{"compound": "monoclinic HfO2", "space_group": "P21/c", "system": "Ba_Hf–Cu_i center, lowest-energy configuration for each charge state", "method": "DD-r2SCAN", "remark": "the supercell may bias an open shell's anisotropy; not checked against measurements", "lowest principal value of the elastic dipole (positive if it expands the crystal) (charge 0) [eV]": 26.6, "middle principal value of the elastic dipole (positive if it expands the crystal) (charge 0) [eV]": 30.1, "highest principal value of the elastic dipole (positive if it expands the crystal) (charge 0) [eV]": 46.6}
{"compound": "gaseous AlH2(SiH3)", "system": "name: dihydrido(silyl)aluminium", "method": "G0W0@ωB97X-D3(BJ)//ωB97X-D3(BJ)", "binding energy of occupied level 1 (counted from the highest, with levels of like energy grouped) [eV]": 10.1}
{"compound": "amorphous In-Ga-Zn oxide (In:Ga:Zn = 1:1:4)", "system": "O atom (neighbours Ga at 1.84 Å (which has 4 O), Ga at 1.88 Å (5 O), Zn at 2.02 Å (5 O), Zn at 2.25 Å (5 O)), defect-free, quenched sample 6", "method": "r2SCAN ΔSCF", "remark": "not checked against measurements; a learned potential made the glass", "core-level O 1s binding-energy shift (relative to its element's mean in the defect-free film) [eV]": 0.08}
{"compound": "SiH2I2 on the bare aluminum (111) surface", "system": "non-dissociative adsorption, θ = 0.91 nm⁻²", "method": "r2SCAN+rVV10", "remark": "some Bader basins are ill defined", "net Bader charge on the adsorbate [e]": -1.39}
{"compound": "Al3Ir", "space_group": "P63/mmc", "system": "unsupported 0.64-nm-thick nanosheet with (11-20) faces, made, 3 atomic layers thick, [0001] transport direction, T = 300 K", "method": "PBEsol on rescaled r2SCAN geometries", "remark": "not checked against measurements", "ballistic conductance per width (Fermi level shifted by -0.2 eV) [G₀/nm]": 3.93, "ballistic conductance per width (Fermi level shifted by -0.1 eV) [G₀/nm]": 3.45, "ballistic conductance per width (Fermi level shifted by +0.1 eV) [G₀/nm]": 3.54, "ballistic conductance per width (Fermi level shifted by +0.2 eV) [G₀/nm]": 3.09}
{"compound": "a single Sb adatom on Rh(100)", "method": "PBEsol", "remark": "not checked against measurements", "adsorption energy from the free atom (negative if bound) [eV]": -5.714}
{"compound": "non-crystalline Ga-Zn oxide of metal composition Ga:Zn = 1:1", "system": "Ga atom (bonded to 5 O; to 4 O without the defect; 3.31 Å from the defect) at an O vacancy (charge +2; the missing O was bonded to 2 Ga and 2 Zn; nearest metals Ga at 1.9 Å, Zn at 2.2 Å, Zn at 2.3 Å, Ga at 3.3 Å and Zn at 3.6 Å)", "method": "HSE06 on r2SCAN geometries", "remark": "such values missed their lab check; a learned potential made the glass; includes a lasting rearrangement of the glass", "quadrupole coupling C_Q of ⁷¹Ga [MHz]": -14.9}
{"compound": "gaseous Co(CO)2(NO)(NCMe)", "system": "name: (acetonitrile)dicarbonyl(nitrosyl)cobalt", "method": "binary-encounter-Bethe (BEB) theory on Hartree-Fock orbitals with an ωB97M-V threshold", "remark": "not checked against measurements; its ionization threshold is unsure; spin-contaminated", "total electron-impact ionization cross section at 8 eV [Å²]": 0.197, "total electron-impact ionization cross section at 10 eV [Å²]": 0.621, "total electron-impact ionization cross section at 12 eV [Å²]": 1.05, "total electron-impact ionization cross section at 15 eV [Å²]": 1.80, "total electron-impact ionization cross section at 20 eV [Å²]": 3.94}
{"compound": "bare TiN(100)", "system": "ordered monolayer of the phosphonic acid C6H2F5O3P (R-PO(OH)2 → RPO3H* + ½ H2, R = pentafluorophenyl), 3.74 molecules per nm², 2 per cell", "method": "optB88-vdW on rev-vdW-DF2 geometries", "remark": "this kind of calculation missed its lab check; such changes were mostly too negative; noisy by about 0.05 eV", "change in work function on coating [eV]": 1.78}
{"compound": "gaseous Hf(CH2Ph)Cl3", "system": "name: (benzyl)trichlorohafnium", "method": "G0W0@ωB97X-D3(BJ)//ωB97X-D3(BJ)", "remark": "not checked against measurements", "binding energy of occupied level 19 (counted from the highest, with levels of like energy grouped) [eV]": 21.9, "binding energy of occupied level 20 (counted from the highest, with levels of like energy grouped) [eV]": 23.9, "binding energy of occupied level 21 (counted from the highest, with levels of like energy grouped) [eV]": 24.2, "binding energy of occupied level 22 (counted from the highest, with levels of like energy grouped) [eV]": 24.5, "binding energy of occupied level 23 (counted from the highest, with levels of like energy grouped) [eV]": 24.5, "binding energy of occupied level 24 (counted from the highest, with levels of like energy grouped) [eV]": 24.6}
{"compound": "amorphous In-Zn oxide (In:Zn = 2:1)", "system": "O atom (bonded to 3 In and 1 Zn; 3.62 Å from the defect) at interstitial H (charge -1; as a hydroxyl; nearest metals In at 2.2 Å, In at 2.5 Å, Zn at 2.5 Å, In at 2.9 Å and Zn at 3.2 Å)", "method": "HSE06 on r2SCAN geometries", "remark": "such values missed their lab check; a learned potential made the glass; it may ionize in a larger cell; metals trap two of the electrons, and in HSE06 such forms are almost never as stable as charge +1", "quadrupole coupling C_Q of ¹⁷O [MHz]": 2.63}
{"compound": "β-phase Si3N4(10-10) with 4.5 nm⁻² NH2 and 4.5 nm⁻² NH, with 4.5 nm⁻² NH2 exchanged for Br", "system": "1.32 nm² slab cell", "method": "r2SCAN+rVV10", "remark": "from a provisional projection", "mean ICOHP of the intact back bonds to N before the modification (surface Si bonded to 1 Br of the added atoms) [eV]": -8.15, "mean ICOHP of the intact back bonds to N after the modification (surface Si bonded to 1 Br of the added atoms) [eV]": -8.10}
{"compound": "3C-SiC", "space_group": "F-43m", "system": "Cr on Si's site, charge +1, 1 unpaired electron", "method": "r2SCAN + T-matrix", "remark": "not checked against measurements; the defect's scattering is probably a little low; a charged defect's resonance can depend on the cell's size; leaves out scattering by the defect's spin or reorientation", "lowest resonant phonon-scattering frequency (sharp or broad, from the scattering phase shifts) [THz]": 7.1}
{"compound": "HfF4(100)", "system": "reaction Hf(en)* + 4 F* → Hf vacancy + HfF4(en)(g) (en = ethylenediamine) at a top Hf atom (originally bonded to 6 F), 1.52 nm² cell", "method": "ωB97M-V//r2SCAN+rVV10", "remark": "not checked against measurements", "desorption energy of the etch product [eV]": 4.64}
{"compound": "reaction Hf(N(CH3)2)(NH2)(Cp)* → Hf(N(CH3)2)(Cp)* + NH2* on Hf/N-terminated HfN(100)", "method": "rev-vdW-DF2", "Hf-N distance in the transition state (breaking bond) [Å]": 3.31, "magnitude of the transition state's imaginary frequency (rigid slab) [cm-1]": 194, "net Bader charge on the adsorbate in the transition state [e]": -0.64, "zero-point correction to the forward barrier [eV]": -0.04}
{"compound": "single Ta atom adsorbed on monolayer 1T-ZrS2", "method": "HSE06//r2SCAN+rVV10", "remark": "the same calculation in r2SCAN+rVV10 missed its lab check on barriers; the program warned about an electronic state; may depend on the cell and k-mesh", "hopping diffusion barrier in the easiest direction [eV]": 1.272}
{"compound": "bare Ag(111)", "system": "ordered monolayer of the phosphonic acid C11H25O4P (R-PO(OH)2 → RPO3H* + ½ H2, R = 11-hydroxyundecyl), 4.63 molecules per nm², 1 per cell", "method": "optB88-vdW on rev-vdW-DF2 geometries", "remark": "not checked against measurements; noisy by about 0.05 eV", "work function of the uncoated surface [eV]": 4.80}
{"compound": "Janus monolayer of SnS-type PbGeTe2 with the GeTe half above and the PbTe half below", "system": "in a form that is relaxed from a start with the two planes slid opposite ways, and the metals close together between the chalcogens, on the polar form's lattice", "method": "LDA", "remark": "not checked against measurements", "energy relative to the polar form [meV per 4-atom cell]": 224.11}
{"compound": "reaction Ru(Me-amd)(CO)* → Ru(CO)* + Me-amd* on Ru(10-15) precovered with 11.8 O per nm²", "system": "1.35 nm² cell, Me-amd: N,N'-dimethylacetamidinate", "method": "harmonic transition-state theory on rev-vdW-DF2", "remark": "this method missed its lab check on clean surfaces' barriers; the layer rearranges into a higher form than its reference, and a lower one may exist; the saddle has no imaginary mode on a rigid slab; the search may have missed a lower arrangement of the layer; DFT didn't follow the whole path", "log10 of the backward rate constant in s⁻¹ (300 °C, per site at unit coverages)": -12.0}
{"compound": "the reaction AlCl4* → AlCl3* + Cl* on Al/Cu-terminated η2-CuAl(001) (axes b < c < a)", "method": "optB88-vdW//rev-vdW-DF2", "remark": "this method puts whole depositions too far uphill", "reaction energy (each species adsorbed separately) [eV]": -0.33}
{"compound": "Mo", "space_group": "Im-3m", "system": "randomly distributed substitutional Ar on Mo sites, c = 3.0/100 per lattice site", "method": "r2SCAN on PBEsol geometries", "density of states at the Fermi level [states/(eV atom)]": 0.56}
{"compound": "transition state of the gas-phase insertion NbH3Cp2 + SiCl2 → NbH2(SiHCl2)Cp2", "system": "singlet PES", "method": "ωB97X-D3(BJ)", "Nb-H distance (breaking bond) [Å]": 1.85, "Nb-H Mayer bond order (breaking bond)": 0.44, "Nb-Si distance (forming bond) [Å]": 2.77, "Nb-Si Mayer bond order (forming bond)": 0.70, "Si-H distance (forming bond) [Å]": 1.62, "Si-H Mayer bond order (forming bond)": 0.49}
{"compound": "gold cluster (n = 2) on a bare RuO2(110) substrate", "system": "putative global minimum, unreacted with the surface", "method": "PBEsol", "remark": "the same calculation in r2SCAN+rVV10 missed its lab check; the slab's magnetism may be an artefact", "binding energy per atom against isolated adatoms (positive if bound) [eV]": 0.84, "energy to detach one atom as an isolated adatom [eV]": 1.67, "energy per atom relative to the bulk metal [eV]": 1.02, "binding energy per atom against free atoms (positive if bound) [eV]": 2.72}
{"compound": "freestanding ZrO2 membrane with (001) faces and 6 cation layers, derived from the polar oIII polymorph (Pca2_1)", "system": "polar direction c, 27 Å² surface cell with 1 H⁺ attached to the negative face and 1 Cl⁻ to the positive face", "method": "one-shot HSE06 on r2SCAN+rVV10 orbitals and geometries", "remark": "not checked against measurements; rough, as the bare film leaves this phase", "energy change from the bare film (per pair of charges put on the faces, taking up HCl, negative if favorable) [eV]": -0.749}